[LDA+U] WTi2O6, (10-10) film, about 13 Å thick (on the ordered crystal's own axes), with Mo for the outermost Ti: work function = 3.90 eV
[r2SCAN+rVV10] tetragonal VW₃Cr₄(110) surface (#123), 8.4 Å slab: work function = 4.96 eV
[r2SCAN+SOC] Ta3W2Mo (P3m1), (11-20) surface, 6.8 Å film: work function = 4.83 eV
[LDA] tetragonal Zr₂ZnIn(100) surface (#139), 10.8 Å slab: work function = 4.10 eV
[r²SCAN] tetragonal pentavanadium trisilicide(101) surface, 6.3 Å slab: work function = 4.16 eV
[PBEsol] CmAs, film, in (001) orientation,, ~12 Å thick, outermost Cm replaced by Sn: work function = 5.05 eV
[r²SCAN] rhombohedral LaPdAg₂In₄(101̄0) surface (#166), 5.4 Å slab: work function = 3.84 eV
[HSE06] ScVB₄, film, in (112̄0) orientation,, around 8 angstroms thick, outermost scandium swapped out for titanium: work function = 5.09 eV